DFT results

Crystal & Theory & d_min(Ru-Ru) [Å] \\
\hline
[1-100]-tilt symmetric grain boundary on (11-23) in hcp-Ru & r2SCAN & 2.43 \\